Relaxed structures from a DFT study of these cases:
- an S vacancy with added 2 H near the interface of amorphous SiO2 on monolayer MoS2
- an S vacancy near the interface of amorphous SiO2 on monolayer MoS2

They can include metastable forms and reference structures, such as a clean host or a free molecule. Learned potentials proposed many of the starting structures, and made any amorphous part.

A periodic cell (H10Mo16O86S31Si41), relaxed in r2SCAN+rVV10:
184
Lattice="12.6898 0 0 0 10.9897 0 0 0 22.2049" pbc="T T T"
S 4.04 0.012 1.53
S 2.452 2.725 1.513
S 5.636 2.716 1.493
S 8.79 2.72 1.498
S 11.939 2.746 1.459
S 0.909 5.46 1.522
S 4.043 5.493 1.501
S 7.231 5.483 1.505
S 10.41 5.469 1.515
S 5.626 8.245 1.532
S 8.811 8.23 1.521
S 11.98 8.18 1.524
S 0.875 10.907 1.476
S 10.382 10.943 1.503
S 7.203 10.965 1.526
S 2.472 8.22 1.565
Mo 0.809 1.762 2.995
Mo 10.384 1.807 3.039
Mo 5.641 4.562 3.047
Mo 7.215 1.815 3.073
Mo 4.062 1.903 3.059
Mo 2.55 4.53 3.063
Mo 11.993 4.535 3.063
Mo 8.816 4.551 3.058
Mo 0.882 7.279 3.091
Mo 4.06 7.303 3.094
Mo 7.226 7.313 3.066
Mo 10.392 7.293 3.078
Mo 8.793 10.047 3.078
Mo 11.982 10.024 3.057
Mo 2.448 10.076 3.089
Mo 5.617 10.079 3.092
H 3.212 3.168 4.13
H 1.746 2.293 4.291
S 4.012 0.078 4.617
S 8.816 2.723 4.617
S 11.988 2.704 4.586
S 5.638 2.759 4.633
S 0.927 5.399 4.617
S 4.081 5.457 4.64
S 7.229 5.471 4.612
S 10.401 5.454 4.62
S 2.463 8.229 4.645
S 5.646 8.23 4.632
S 8.8 8.212 4.63
S 11.979 8.203 4.639
S 0.852 10.983 4.615
S 7.214 10.979 4.642
S 10.394 10.958 4.596
H 11.075 1.075 6.485
H 4.732 8.649 6.999
O 11.011 1.315 7.412
O 4.544 9.512 7.378
H 11.94 6.846 7.465
O 9.579 9.019 7.623
O 10.952 4.005 7.703
H 10.141 8.225 7.651
O 11.05 6.682 7.791
O 0.604 2.754 7.919
O 7.14 9.854 7.967
Si 11.661 2.606 8.104
Si 5.612 10.101 8.444
O 5.234 0.67 8.623
Si 10.826 5.311 8.659
Si 8.374 9.075 8.686
O 3.083 2.18 8.838
Si 1.533 2.366 9.208
O 9.325 5.378 9.236
O 7.92 7.59 9.157
O 5.506 3.117 9.443
Si 4.538 1.835 9.483
O 6.609 5.394 9.5
O 11.413 2.34 9.702
O 0.919 0.956 9.785
O 12.001 5.198 9.762
Si 8.007 6.137 9.818
O 5.518 9.367 9.878
O 8.761 9.854 10.043
Si 5.529 4.489 10.289
O 4.037 5.099 10.263
O 1.318 3.51 10.355
O 1.654 6.099 10.446
O 11.202 10.788 10.427
Si 12.136 1.112 10.482
Si 0.584 4.911 10.708
O 3.751 7.622 10.673
Si 3.149 6.191 11.044
Si 9.687 10.717 11.006
O 9.088 1.243 11.111
O 4.385 1.506 11.06
Si 4.534 8.947 11.069
O 3.431 10.103 11.327
O 8.1 6.078 11.435
O 5.861 4.35 11.877
O 12.437 1.495 12.032
O 10.552 5.974 12.007
Si 3.73 0.491 12.129
O 9.127 3.663 12.186
O 0.186 5.011 12.292
O 6.969 2.124 12.417
Si 8.594 2.14 12.365
Si 9.136 5.284 12.38
O 5.455 8.744 12.391
O 0.73 10.086 12.524
O 9.693 10.082 12.508
O 2.362 1.149 12.67
O 3.128 5.968 12.658
O 12.512 7.621 12.758
Si 0.835 0.678 12.903
Si 11.878 6.142 12.913
Si 6.055 3.286 13.072
O 4.771 0.097 13.313
Si 0.685 8.779 13.47
O 7.296 10.336 13.54
Si 5.774 9.832 13.557
O 9.073 1.329 13.707
O 4.65 2.779 13.708
O 2.204 8.227 13.693
Si 8.855 10.696 13.767
O 8.871 5.588 13.935
Si 2.775 6.744 14.036
O 6.881 3.893 14.338
O 0.461 0.883 14.453
O 11.412 5.997 14.462
O 1.601 6.015 14.913
O 4.14 6.842 14.917
O 0.054 9.281 14.894
O 5.511 9.129 14.977
Si 9.909 6.036 15.085
Si 4.056 2.848 15.223
O 2.804 3.835 15.222
O 9.377 10.076 15.15
O 9.331 7.47 15.555
Si 0.284 10.733 15.59
O 3.571 1.399 15.74
Si 6.76 3.675 15.942
Si 4.812 7.971 15.856
Si 1.807 4.824 16
O 5.185 3.439 16.232
O 9.932 4.989 16.315
Si 9.25 8.915 16.264
O 7.579 2.347 16.418
O 11.773 0.231 16.51
O 0.507 3.96 16.486
O 1.646 10.691 16.453
O 3.655 8.675 16.745
O 7.374 4.916 16.794
O 5.937 7.406 16.897
Si 2.675 0.838 16.964
O 7.86 9.158 17.09
O 10.521 8.948 17.245
O 2.462 5.445 17.357
Si 8.848 4.905 17.515
O 9.607 1.124 17.577
O 1.865 2.035 17.679
Si 8.352 2.093 17.833
Si 11.161 0.85 17.861
Si 0.609 3.053 17.856
Si 6.68 8.421 17.948
O 3.642 0.083 18.015
Si 3.856 9.471 18.144
O 11.963 2.22 18.21
O 8.946 3.523 18.348
O 9.165 6.147 18.473
O 5.447 9.331 18.542
H 6.649 0.916 18.728
O 12.671 8.536 18.71
Si 11.152 9.11 18.721
Si 2.113 5.256 18.939
O 7.362 1.513 18.968
O 11.254 10.711 19.036
O 0.98 4.08 19.055
O 2.729 8.885 19.145
O 7.42 7.827 19.259
O 1.507 6.605 19.574
Si 8.895 7.235 19.637
Si 1.31 8.207 19.593
O 3.497 4.846 19.669
O 10.114 8.316 19.699
H 3.512 4.796 20.628
O 8.854 6.568 21.105
O 0.936 8.759 21.065
H 8.111 6.001 21.33
H 1.634 8.751 21.73

A periodic cell (H10Mo16O86S31Si41, charge -4), relaxed in r2SCAN+rVV10:
184
Lattice="12.6898 0 0 0 10.9897 0 0 0 22.2049" pbc="T T T"
S 3.78 0.335 1.332
S 6.963 0.323 1.346
S 5.354 8.481 1.344
S 10.112 0.31 1.409
S 2.195 3.008 1.393
S 5.293 3.032 1.421
S 11.717 3.035 1.417
S 8.517 3.063 1.413
S 0.586 5.805 1.398
S 3.768 5.797 1.364
S 6.94 5.779 1.422
S 8.534 8.536 1.416
S 0.612 0.23 1.456
S 10.129 5.787 1.485
S 11.69 8.522 1.462
S 2.155 8.658 1.556
Mo 5.343 10.335 2.788
Mo 0.626 2.072 2.933
Mo 6.92 2.131 2.943
Mo 2.202 4.887 2.914
Mo 3.789 7.604 2.947
Mo 8.507 10.384 2.948
Mo 3.666 2.028 2.996
Mo 10.104 2.144 2.964
Mo 5.324 4.899 2.958
Mo 8.507 4.871 2.997
Mo 11.756 4.856 2.991
Mo 0.561 7.576 3.021
Mo 6.934 7.621 2.955
Mo 10.1 7.635 3.009
Mo 11.643 10.349 2.986
Mo 2.316 10.625 3.074
H 2.156 3.342 3.894
S 6.828 0.285 4.451
S 10.071 0.318 4.516
S 5.289 3.037 4.478
S 8.498 3.033 4.53
S 11.775 2.999 4.52
S 3.742 5.768 4.517
S 6.909 5.801 4.533
S 10.135 5.774 4.539
S 2.212 8.623 4.511
S 5.311 8.608 4.463
S 8.489 8.559 4.527
S 0.503 0.324 4.594
S 0.655 5.726 4.57
S 11.689 8.541 4.566
S 3.196 0.86 5.157
H 4.457 0.436 5.388
H 10.941 0.883 6.44
H 4.923 9.022 6.478
H 10.844 6.259 6.612
O 11.075 1.09 7.387
O 4.715 9.267 7.41
O 10.954 6.444 7.576
H 10.282 8.143 7.622
O 10.938 3.797 7.704
O 9.805 8.965 7.827
O 0.648 2.595 7.86
Si 11.702 2.409 8.001
O 7.298 9.791 8.07
Si 5.726 9.959 8.415
Si 10.828 5.161 8.548
O 5.334 0.531 8.674
Si 8.508 8.96 8.747
O 3.169 2.088 8.854
Si 1.596 2.252 9.123
O 8.016 7.463 9.164
O 9.377 5.192 9.305
Si 4.612 1.699 9.483
O 5.594 2.978 9.526
O 6.642 5.288 9.548
O 11.497 2.178 9.646
O 12.037 5.181 9.653
O 1.032 0.844 9.778
Si 8.069 6.006 9.807
O 5.572 9.243 9.875
O 1.349 3.432 10.248
O 8.84 9.678 10.178
Si 5.597 4.358 10.344
Si 12.236 0.988 10.439
O 4.088 4.924 10.373
O 1.726 6.008 10.438
O 11.309 10.651 10.465
Si 0.614 4.832 10.579
O 3.868 7.457 10.783
O 4.429 1.362 11.071
Si 3.195 6.048 11.094
Si 4.641 8.811 11.081
Si 9.802 10.584 11.054
O 9.203 1.117 11.155
O 8.136 5.975 11.441
O 3.511 9.935 11.396
O 5.962 4.231 11.941
O 12.541 1.377 12.001
O 10.594 5.905 11.971
Si 3.812 0.348 12.148
O 9.205 3.562 12.206
O 0.213 4.896 12.182
O 7.066 1.996 12.431
Si 8.692 2.03 12.383
Si 9.192 5.194 12.358
O 5.598 8.645 12.394
O 0.817 9.956 12.54
O 9.838 9.998 12.586
O 2.452 0.995 12.731
O 3.107 5.822 12.716
O 12.596 7.505 12.745
Si 11.945 6.026 12.84
Si 0.906 0.554 12.898
Si 6.166 3.153 13.118
O 4.881 10.975 13.326
Si 0.747 8.657 13.493
Si 5.89 9.723 13.568
O 7.412 10.238 13.577
O 9.165 1.246 13.747
O 4.76 2.667 13.769
O 2.25 8.09 13.773
Si 8.969 10.608 13.82
O 8.942 5.516 13.915
Si 2.844 6.611 14.104
O 0.475 0.767 14.435
O 7.028 3.699 14.393
O 11.508 5.853 14.395
O 4.262 6.724 14.897
O 0.084 9.176 14.897
Si 10.016 5.941 15.044
O 5.618 9.008 14.981
O 1.735 5.891 15.064
O 9.474 10.004 15.214
Si 4.185 2.716 15.293
O 2.941 3.713 15.328
O 9.501 7.397 15.513
Si 0.349 10.629 15.593
O 3.707 1.26 15.787
Si 4.933 7.84 15.865
Si 6.908 3.515 16.006
Si 1.966 4.7 16.152
O 10.044 4.874 16.249
O 5.331 3.294 16.287
Si 9.362 8.805 16.301
O 1.754 10.566 16.378
O 7.728 2.214 16.538
O 11.887 0.145 16.561
O 0.656 3.839 16.614
O 3.76 8.514 16.744
O 7.51 4.789 16.808
O 6.064 7.259 16.883
Si 2.789 0.664 16.984
O 7.951 9.002 17.085
O 10.619 8.856 17.285
Si 9.003 4.835 17.496
O 2.643 5.273 17.508
O 9.747 1.018 17.712
O 1.983 1.854 17.705
Si 11.306 0.717 17.956
Si 8.524 2.031 17.956
Si 0.77 2.902 17.971
Si 6.792 8.258 17.983
O 3.713 10.864 18.026
Si 3.943 9.267 18.184
O 12.11 2.083 18.3
O 9.167 3.478 18.349
O 9.323 6.147 18.333
O 5.529 9.119 18.561
O 0.092 8.357 18.66
Si 11.28 8.953 18.77
O 7.465 1.488 19.031
Si 2.262 5.116 19.114
O 2.809 8.657 19.136
O 11.417 10.554 19.085
O 1.181 3.884 19.174
O 7.555 7.679 19.269
O 1.532 6.442 19.634
Si 9.027 7.066 19.658
Si 1.372 8.052 19.658
O 10.226 8.18 19.73
O 3.633 4.802 19.88
H 7.616 1.501 19.981
H 3.689 4.872 20.845
O 8.909 6.124 20.912
O 0.93 8.701 21.027
H 9.39 6.135 21.77
H 1.436 8.674 21.884

A periodic cell (H10Mo16O86S31Si41, charge -3, net moment 1 μB), relaxed in r2SCAN+rVV10:
184
Lattice="12.6898 0 0 0 10.9897 0 0 0 22.2049" pbc="T T T"
S 3.861 0.028 1.419
S 7.057 0.048 1.41
S 3.849 5.52 1.436
S 5.45 8.204 1.408
S 0.735 0.008 1.538
S 10.221 0.054 1.477
S 2.283 2.754 1.451
S 5.391 2.752 1.474
S 8.613 2.795 1.476
S 11.805 2.797 1.483
S 7.027 5.498 1.481
S 10.216 5.527 1.526
S 0.672 5.564 1.474
S 8.632 8.267 1.481
S 11.799 8.272 1.525
S 2.266 8.354 1.586
Mo 5.445 10.054 2.865
Mo 3.76 1.748 3.029
Mo 0.721 1.873 3.015
Mo 7.014 1.855 3.003
Mo 10.2 1.888 3.031
Mo 2.254 4.618 2.978
Mo 5.409 4.61 3.017
Mo 3.88 7.332 3.015
Mo 7.027 7.341 3.014
Mo 8.608 10.122 3.008
Mo 8.605 4.607 3.054
Mo 11.819 4.627 3.056
Mo 0.674 7.346 3.091
Mo 10.205 7.368 3.065
Mo 11.766 10.106 3.053
Mo 2.424 10.25 3.157
H 2.135 3.055 3.961
S 6.936 0.016 4.521
S 5.373 2.749 4.533
S 5.42 8.317 4.535
S 0.632 0.067 4.629
S 10.171 0.055 4.579
S 8.586 2.769 4.589
S 11.846 2.781 4.587
S 0.726 5.483 4.629
S 3.824 5.482 4.571
S 6.996 5.521 4.587
S 10.208 5.526 4.606
S 2.327 8.311 4.612
S 8.587 8.29 4.577
S 11.788 8.288 4.631
S 3.287 0.572 5.151
H 4.524 0.071 5.351
H 10.941 0.927 6.478
H 4.977 8.941 6.556
H 10.959 6.355 6.661
O 11.053 1.171 7.411
O 4.695 9.383 7.381
O 10.982 6.539 7.621
H 10.278 8.22 7.648
O 10.933 3.889 7.685
O 9.767 9.038 7.77
O 0.631 2.677 7.857
Si 11.686 2.499 8.012
O 7.274 9.858 8.033
Si 5.713 10.046 8.412
Si 10.821 5.233 8.568
O 5.309 0.614 8.651
Si 8.489 9.04 8.722
O 3.143 2.161 8.824
Si 1.576 2.333 9.129
O 8.013 7.542 9.148
O 9.361 5.27 9.293
Si 4.59 1.79 9.459
O 5.564 3.075 9.474
O 6.632 5.376 9.519
O 11.475 2.278 9.649
O 12.016 5.228 9.677
O 1.002 0.927 9.77
Si 8.055 6.089 9.801
O 5.569 9.33 9.867
O 8.82 9.774 10.139
O 1.341 3.508 10.257
Si 5.571 4.452 10.302
O 4.069 5.035 10.315
Si 12.208 1.078 10.437
O 1.698 6.089 10.426
O 11.278 10.745 10.443
Si 0.602 4.905 10.6
O 3.828 7.565 10.735
O 4.412 1.471 11.048
Si 9.769 10.678 11.029
O 9.166 1.208 11.128
Si 3.178 6.147 11.058
Si 4.612 8.908 11.062
O 8.121 6.058 11.433
O 3.492 10.046 11.353
O 5.923 4.321 11.897
O 12.509 1.472 11.993
O 10.579 5.983 11.972
Si 3.789 0.452 12.12
O 9.182 3.648 12.189
O 0.204 4.981 12.201
O 7.034 2.094 12.412
Si 8.66 2.121 12.362
Si 9.175 5.276 12.357
O 5.551 8.731 12.384
O 0.79 10.053 12.513
O 9.799 10.084 12.555
O 2.426 1.097 12.696
O 3.115 5.921 12.679
O 12.573 7.594 12.729
Si 11.927 6.115 12.848
Si 0.885 0.649 12.879
Si 6.128 3.255 13.083
O 4.854 0.085 13.297
Si 0.728 8.751 13.462
Si 5.852 9.818 13.55
O 7.378 10.32 13.558
O 9.133 1.332 13.721
O 4.724 2.763 13.734
O 2.237 8.192 13.724
Si 8.935 10.696 13.791
O 8.927 5.59 13.916
Si 2.824 6.712 14.06
O 0.465 0.861 14.417
O 6.977 3.83 14.353
O 11.482 5.957 14.404
O 4.223 6.823 14.884
O 0.073 9.264 14.872
O 1.693 5.994 14.997
Si 9.988 6.036 15.048
O 5.565 9.12 14.967
O 9.456 10.095 15.179
Si 4.144 2.824 15.255
O 2.89 3.809 15.274
O 9.448 7.486 15.508
Si 0.331 10.717 15.566
O 3.673 1.369 15.761
Si 4.884 7.947 15.846
Si 6.858 3.638 15.964
Si 1.914 4.801 16.084
O 5.28 3.421 16.248
O 10.017 4.992 16.277
Si 9.327 8.908 16.27
O 1.729 10.661 16.363
O 11.861 0.227 16.528
O 7.67 2.321 16.47
O 0.601 3.947 16.549
O 3.712 8.618 16.732
O 7.473 4.896 16.786
O 6.022 7.377 16.864
Si 2.749 0.779 16.954
O 7.915 9.126 17.05
O 10.587 8.947 17.257
O 2.585 5.382 17.442
Si 8.952 4.918 17.5
O 9.698 1.109 17.621
O 1.926 1.967 17.663
Si 11.255 0.826 17.895
Si 8.463 2.103 17.88
Si 0.709 3.014 17.906
Si 6.747 8.394 17.941
O 3.669 -0.001 18.01
O 12.047 2.199 18.239
Si 3.901 9.392 18.157
O 9.093 3.541 18.326
O 9.265 6.186 18.411
O 5.488 9.251 18.532
O 0.049 8.495 18.679
Si 11.23 9.08 18.742
O 7.406 1.518 18.94
Si 2.208 5.22 19.04
O 1.113 4.003 19.112
O 2.773 8.788 19.128
O 11.352 10.683 19.051
O 7.509 7.823 19.233
O 1.507 6.552 19.588
Si 8.966 7.206 19.642
Si 1.344 8.16 19.635
O 10.168 8.315 19.701
O 3.579 4.88 19.804
H 7.571 1.52 19.886
H 3.63 4.929 20.767
O 8.872 6.344 20.97
O 0.931 8.759 21.047
H 8.879 6.75 21.85
H 1.465 8.65 21.863

A periodic cell (H10Mo16O86S31Si41, charge -2), relaxed in r2SCAN+rVV10:
184
Lattice="12.6898 0 0 0 10.9897 0 0 0 22.2049" pbc="T T T"
S 2.437 2.863 1.301
S 5.692 2.89 1.349
S 0.812 0.049 1.381
S 3.985 0.128 1.439
S 7.196 0.119 1.438
S 8.813 2.87 1.437
S 11.982 2.86 1.418
S 0.797 5.624 1.378
S 4.022 5.574 1.389
S 7.226 5.633 1.429
S 2.417 8.296 1.421
S 5.605 8.355 1.425
S 10.365 0.112 1.452
S 10.377 5.617 1.453
S 11.93 8.343 1.46
S 8.79 8.378 1.454
Mo 0.937 1.852 2.878
Mo 4.073 2.1 2.866
Mo 2.343 4.663 2.886
Mo 5.649 4.675 2.943
Mo 7.206 1.96 2.979
Mo 10.396 1.957 2.981
Mo 8.793 4.703 3
Mo 11.974 4.715 2.983
Mo 0.839 7.399 2.994
Mo 4.01 7.399 2.958
Mo 10.359 7.442 3.017
Mo 7.201 7.454 2.993
Mo 2.349 10.117 2.954
Mo 5.603 10.189 2.972
Mo 8.769 10.197 3.01
Mo 11.958 10.177 3.002
H 2.394 2.993 3.798
S 3.922 0.254 4.359
S 7.162 0.131 4.544
S 10.374 0.129 4.533
S 12.09 2.83 4.485
S 5.583 2.898 4.531
S 8.804 2.868 4.549
S 3.973 5.508 4.469
S 7.188 5.614 4.533
S 2.438 8.307 4.531
S 5.575 8.34 4.515
S 0.881 0.135 4.555
S 0.874 5.538 4.559
S 10.386 5.599 4.558
S 11.961 8.339 4.569
S 8.768 8.364 4.566
H 4.036 0.023 5.7
H 10.972 0.989 6.45
H 5.039 9.169 6.434
H 11.01 6.361 6.736
O 4.749 9.845 7.078
O 11.076 1.187 7.393
O 10.919 3.882 7.713
O 10.967 6.535 7.694
H 10.234 8.235 7.729
O 9.701 9.044 7.813
O 0.623 2.677 7.928
Si 11.675 2.498 8.063
O 7.217 9.854 8.114
Si 5.648 10.092 8.392
Si 10.786 5.213 8.622
Si 8.439 9.03 8.791
O 5.309 0.601 8.896
O 3.106 2.1 8.912
Si 1.539 2.3 9.215
O 7.973 7.527 9.181
O 9.314 5.254 9.316
O 5.487 3.117 9.523
Si 4.549 1.818 9.604
O 6.589 5.378 9.559
O 5.235 9.054 9.564
O 11.433 2.243 9.683
O 11.962 5.162 9.743
O 0.949 0.883 9.811
Si 8.016 6.076 9.841
O 8.757 9.745 10.214
O 1.298 3.458 10.352
Si 5.517 4.488 10.366
O 4.039 5.127 10.362
Si 12.156 1.036 10.48
O 1.62 6.04 10.493
O 11.215 10.713 10.463
Si 0.538 4.851 10.684
O 3.612 7.619 10.986
Si 4.509 8.925 10.978
Si 9.721 10.66 11.086
O 9.111 1.187 11.174
O 4.375 1.597 11.206
Si 3.079 6.133 11.166
O 3.508 10.166 11.26
O 8.079 6.047 11.467
O 12.455 1.412 12.038
O 5.852 4.322 11.958
O 10.53 5.977 12.016
O 5.639 8.868 12.15
Si 3.754 0.481 12.188
O 9.141 3.635 12.206
O 0.129 4.929 12.276
Si 8.614 2.114 12.405
Si 9.129 5.259 12.391
O 6.987 2.097 12.46
O 0.775 10.004 12.569
O 9.785 10.081 12.612
O 2.369 1.072 12.761
O 3.002 5.809 12.766
O 12.54 7.554 12.782
Si 0.835 0.602 12.935
Si 11.869 6.088 12.908
Si 6.061 3.242 13.136
O 4.779 0.016 13.363
Si 0.695 8.705 13.524
Si 5.856 9.79 13.467
O 7.348 10.366 13.548
O 9.107 1.337 13.764
O 4.666 2.728 13.799
O 2.197 8.128 13.792
Si 8.903 10.703 13.832
O 8.862 5.556 13.948
Si 2.74 6.632 14.136
O 6.903 3.824 14.405
O 0.411 0.815 14.471
O 11.412 5.942 14.458
O 5.631 8.902 14.786
O 4.15 6.72 14.945
O 0.035 9.223 14.929
O 1.597 5.951 15.083
Si 9.912 6.002 15.088
O 9.375 10.072 15.224
Si 4.082 2.791 15.32
O 2.845 3.798 15.359
O 9.354 7.449 15.541
Si 0.264 10.679 15.626
O 3.578 1.342 15.816
Si 4.883 7.89 15.79
Si 6.803 3.596 16.011
Si 1.834 4.758 16.165
O 5.234 3.347 16.319
O 9.945 4.942 16.301
Si 9.255 8.872 16.299
O 7.644 2.282 16.485
O 1.639 10.642 16.466
O 11.768 0.186 16.557
O 0.532 3.883 16.616
O 3.765 8.722 16.61
O 7.405 4.85 16.848
O 5.968 7.333 16.873
Si 2.673 0.762 17.027
O 7.854 9.094 17.105
O 10.519 8.895 17.277
Si 8.897 4.864 17.535
O 2.481 5.355 17.53
O 9.618 1.033 17.695
O 1.876 1.946 17.768
Si 11.181 0.759 17.946
Si 8.404 2.06 17.919
Si 0.627 2.966 17.983
Si 6.69 8.328 17.964
Si 3.872 9.367 18.1
O 3.625 10.969 18.064
O 11.977 2.128 18.301
O 9.042 3.49 18.365
O 9.226 6.142 18.428
O 5.447 9.223 18.542
O 12.671 8.395 18.662
Si 11.169 9.003 18.756
H 6.787 0.853 18.966
O 2.732 8.66 18.983
O 7.391 1.59 19.075
Si 2.111 5.17 19.124
O 11.31 10.599 19.084
O 0.995 3.973 19.189
O 7.43 7.738 19.267
Si 1.306 8.119 19.585
O 1.45 6.514 19.707
Si 8.902 7.141 19.668
O 10.114 8.236 19.724
O 3.482 4.791 19.874
H 3.535 4.827 20.837
O 8.863 6.333 21.032
O 0.964 8.873 20.951
H 8.107 6.21 21.623
H 1.529 8.766 21.736

A periodic cell (H10Mo16O86S31Si41, charge -2), relaxed in r2SCAN+rVV10:
184
Lattice="12.6898 0 0 0 10.9897 0 0 0 22.2049" pbc="T T T"
S 2.235 2.627 1.399
S 5.481 2.654 1.45
S 8.602 2.63 1.528
S 11.778 2.622 1.508
S 3.816 5.34 1.491
S 0.595 5.391 1.47
S 7.013 5.393 1.515
S 10.159 5.38 1.535
S 2.214 8.058 1.522
S 5.394 8.115 1.527
S 0.604 10.8 1.481
S 3.777 10.879 1.543
S 6.985 10.871 1.535
S 10.16 10.864 1.544
S 8.576 8.133 1.559
S 11.727 8.108 1.554
Mo 0.737 1.613 2.97
Mo 3.864 1.861 2.971
Mo 2.133 4.426 2.984
Mo 5.445 4.439 3.045
Mo 6.998 1.722 3.074
Mo 10.189 1.717 3.072
Mo 8.58 4.467 3.087
Mo 11.76 4.486 3.066
Mo 0.634 7.162 3.089
Mo 3.803 7.163 3.064
Mo 6.986 7.206 3.092
Mo 10.153 7.197 3.111
Mo 2.14 9.877 3.056
Mo 5.397 9.949 3.074
Mo 11.746 9.943 3.1
Mo 8.564 9.965 3.103
H 2.219 2.745 3.892
S 3.717 0.012 4.464
S 8.599 2.632 4.639
S 11.891 2.606 4.56
S 5.38 2.66 4.631
S 3.763 5.269 4.568
S 6.984 5.372 4.634
S 10.169 5.357 4.646
S 2.228 8.069 4.634
S 5.369 8.103 4.623
S 6.96 10.885 4.638
S 10.164 10.885 4.635
S 0.656 5.303 4.655
S 8.561 8.124 4.657
S 11.753 8.097 4.663
S 0.671 10.891 4.653
H 3.844 10.775 5.806
H 11.019 1.08 6.458
H 4.974 9.002 6.602
H 11.526 6.579 6.854
O 4.706 9.707 7.222
O 11.098 1.26 7.403
O 11.011 3.974 7.68
O 11.091 6.648 7.717
H 10.279 8.281 7.656
O 9.755 9.097 7.726
O 0.683 2.736 7.891
Si 11.735 2.576 8.04
O 7.265 9.898 8.005
Si 5.72 10.137 8.4
Si 10.891 5.299 8.598
Si 8.496 9.107 8.708
O 5.364 0.683 8.765
O 3.17 2.173 8.849
Si 1.607 2.365 9.175
O 8.045 7.613 9.151
O 9.415 5.364 9.268
Si 4.622 1.884 9.52
O 5.568 3.18 9.457
O 6.691 5.44 9.509
O 11.503 2.329 9.66
O 12.051 5.205 9.733
O 5.488 9.24 9.727
O 1.012 0.952 9.775
Si 8.106 6.16 9.804
O 8.809 9.873 10.104
O 1.387 3.517 10.322
Si 5.608 4.551 10.3
O 4.128 5.186 10.294
Si 12.22 1.113 10.445
O 11.277 10.791 10.425
O 1.709 6.101 10.456
Si 0.632 4.909 10.667
O 3.715 7.689 10.825
Si 4.595 8.993 11.024
Si 9.769 10.747 11.017
O 9.183 1.281 11.122
O 4.452 1.638 11.118
Si 3.182 6.214 11.089
O 3.559 10.212 11.272
O 8.175 6.121 11.43
O 5.944 4.399 11.892
O 12.516 1.498 12
O 10.627 6.038 11.992
Si 3.819 0.566 12.139
O 9.221 3.711 12.187
O 0.232 5.001 12.262
O 5.597 8.855 12.299
O 7.062 2.175 12.42
Si 8.688 2.189 12.366
Si 9.218 5.336 12.367
O 0.843 10.093 12.515
O 9.793 10.137 12.532
O 2.436 1.173 12.7
O 3.144 5.933 12.699
O 12.632 7.626 12.74
Si 0.906 0.691 12.886
Si 11.964 6.16 12.886
Si 6.148 3.334 13.083
O 4.852 0.145 13.32
Si 0.785 8.789 13.465
Si 5.871 9.885 13.524
O 7.388 10.407 13.554
O 9.166 1.391 13.716
O 4.748 2.831 13.737
O 2.298 8.234 13.716
Si 8.951 10.757 13.78
O 8.957 5.641 13.923
Si 2.852 6.745 14.069
O 0.483 0.896 14.422
O 6.986 3.926 14.351
O 11.501 6.028 14.438
O 4.244 6.841 14.905
O 5.594 9.124 14.908
O 0.132 9.294 14.877
O 1.697 6.051 14.996
Si 10.001 6.088 15.07
O 9.478 10.135 15.156
Si 4.162 2.899 15.255
O 2.893 3.864 15.261
O 9.435 7.528 15.532
Si 0.378 10.748 15.57
O 3.711 1.442 15.776
Si 4.912 7.99 15.831
Si 6.866 3.725 15.959
Si 1.915 4.851 16.073
O 5.287 3.517 16.25
O 10.029 5.037 16.296
Si 9.324 8.967 16.262
O 1.784 10.712 16.352
O 11.915 0.238 16.545
O 7.662 2.395 16.455
O 0.606 3.995 16.539
O 3.75 8.696 16.705
O 7.485 4.969 16.798
O 6.043 7.437 16.862
Si 2.779 0.843 16.955
O 7.912 9.21 17.035
O 10.575 9.002 17.257
O 2.589 5.43 17.434
O 9.729 1.167 17.509
Si 8.963 4.958 17.516
O 1.938 2.02 17.663
Si 8.487 2.125 17.84
Si 11.265 0.872 17.872
Si 0.712 3.062 17.895
Si 6.764 8.461 17.933
O 3.698 0.066 18.019
Si 3.922 9.453 18.139
O 12.052 2.246 18.226
O 9.064 3.569 18.333
O 9.294 6.197 18.458
O 5.501 9.302 18.541
O 0.056 8.579 18.647
Si 11.227 9.145 18.732
O 7.602 1.381 18.958
Si 2.199 5.273 19.023
O 11.322 10.747 19.05
O 1.107 4.056 19.104
O 2.781 8.842 19.097
O 7.541 7.881 19.213
H 7.002 1.856 19.535
O 1.502 6.612 19.568
Si 8.987 7.258 19.645
Si 1.347 8.222 19.588
O 10.199 8.356 19.708
O 3.565 4.933 19.806
H 3.591 4.98 20.769
O 8.863 6.444 21.007
O 0.934 8.819 21.011
H 1.457 8.633 21.81
H 8.83 6.906 21.858
